Simulation summary

- Hf4CuGaC2 [P-6m2], Ni substituting for Cu, 1 in 4: DFT (r2SCAN) ΔE_sub -0.40 eV
- YCo₂P₂ [P3̄m1], Bi_P, sublattice concentration 1/12: r²SCAN+SOC (remark: doubtful: it includes the strain energy of another functional's geometry) ΔE_sub 3.28 eV
- CuGeO₃, Li_Cu in a sheet, sublattice concentration 1/6: hybrid DFT (HSE06) (remark: doubtful: it includes the strain energy of another functional's geometry) ΔE_sub -0.75 eV
- Nb₅Si₃ [Fmmm], As_Si (9-fold site), sublattice concentration 1/12: SevenNet-0 (machine-learned potential) ΔE_sub 0.45 eV
- frankdicksonite (BaF₂), Lu_Ba, sublattice concentration 1/8: WC (remark: doubtful: it includes the strain energy of another functional's geometry) ΔE_sub 2.67 eV
- YPdZnGe₂ [I4̄m2], Sb_Ge, sublattice concentration 1/10: SevenNet-l3i5 (machine-learned potential) ΔE_sub 0.39 eV
- Hf₂TiPd₄As₄ [Pm], Te_As (next to 2 Hf, 4 Pd and 1 Ti), sublattice concentration 1/16: optB86b-vdW (remark: doubtful: it includes the strain energy of another functional's geometry) ΔE_sub 0.39 eV
- Sc₄ZrNi₂Bi [Fmmm], Sn_Bi, sublattice concentration 1/4: DFT (PBEsol) ΔE_sub -0.08 eV
- MgNbPd₆ [P4/mmm], Mo_Nb, sublattice concentration 1/4: SG4 (remark: doubtful: it includes the strain energy of another functional's geometry) ΔE_sub 1.60 eV
- Ta₃Ni [Pm3̄n], Co_Ni, sublattice concentration 1/8: optPBE-vdW ΔE_sub -0.10 eV
- MoCuAl₄ [I4/mmm], Ge_Al, sublattice concentration 1/16: BEEF-vdW (remark: doubtful: it includes the strain energy of another functional's geometry) ΔE_sub 0.44 eV
- Zn2SiO5 [Cm], Al substituting for Zn, 1 in 8: DFT (PBEsol) ΔE_sub -3.44 eV
- Ga₂S₂Te [I4₁md], Se_Ga, sublattice concentration 1/12: hybrid DFT (HSE06) ΔE_sub 3.43 eV
- Sn2Ge9Si [P3m1], Ga substituting for Sn (site 1 of 2), 1 in 8: MACE-MPA-0 (machine-learned potential) ΔE_sub -0.26 eV
- TaMoS₃Te [Pm], Cl_S (site 1 of 6), sublattice concentration 1/12: r²SCAN+D3(BJ) ΔE_sub 0.61 eV
- HfZrTaSe₆ [P3m1], Nb_Ta, sublattice concentration 1/4: r²SCAN+D3(BJ) ΔE_sub -0.18 eV